First-principles data

At the DFT (r2SCAN) level, a Zr$_7$RhSr$_8$O$_{24}$(1 1 $\bar{1}$) slab (P$\bar{1}$, triclinic) shows a surface energy of 1.35 J m⁻².
At the DFT (r2SCAN) level, a β-Sn(0 0 1) slab (I4$_1$/amd, tetragonal) shows a surface energy of 0.48 J m⁻². As measured, Sn (I41/amd) has a mean surface energy of 0.68 J/m² (polycrystal).
According to DFT (r2SCAN), a Zn$_3$Zr$_4$(11$\bar{2}$1) slab (P6/mmm, hexagonal) has a surface energy of 1.68 J m⁻².
According to r2SCAN+rVV10, a Sc$_2$LiO$_3$(1 0 0) slab (Cmmm, orthorhombic) has a surface energy of 1.29 J m⁻².
At the DFT (LDA) level, a TiGeSi(1 3 $\bar{1}$) slab (C2/c, monoclinic) shows a surface energy of 1.86 J m⁻².
According to DFT (r2SCAN), an IrMn$_3$Ta$_2$(11$\bar{2}$0) slab (R$\bar{3}$m, rhombohedral) has a surface energy of 2.45 J m⁻².
At the r2SCAN+rVV10 level, a Bi$_2$TlCa(3 1 1) slab (P4/mmm, tetragonal) shows a surface energy of 0.55 J m⁻².
At the DFT (r2SCAN) level, a Ga$_8$IrZr$_2$(1 1 2) slab (P4/mmm, tetragonal) shows a surface energy of 1.00 J m⁻².